First-principles data

Within PBE+D3(BJ), vanadium(II) chloride (#12) (biaxial ε∥ = +1.5%, (001) plane) is found to have a first-shell V bond distance (max.) of 2.470 Å and a perpendicular strain ε⊥ along the (001) normal of -1.207 %.
InVTe4 (#11) (FM) was studied in DFT (PBE), where its net spin moment equals 0.2 μB/atom.